the Bethe-Salpeter equation (on r²SCAN's bands, from HSE06's gap) run on Ba3La2Ti2Nb2O15 (space group P-3m1), gap: HSE06 finished: energy of the lowest optically active exciton (with Eg from HSE06) = 3.43 eV
the Bethe-Salpeter equation (on r²SCAN's bands, from HSE06's gap) run on In2O5Ti (space group Pnma, No. 62), gap: HSE06 finished: energy of the lowest optically active exciton (with Eg from HSE06) = 3.74 eV
the Bethe-Salpeter equation (on r²SCAN's bands, from HSE06's gap) run on O8Ta2Zn3 (space group C2/c, No. 15), gap: HSE06 finished: energy of the lowest optically active exciton (with Eg from HSE06) = 4.66 eV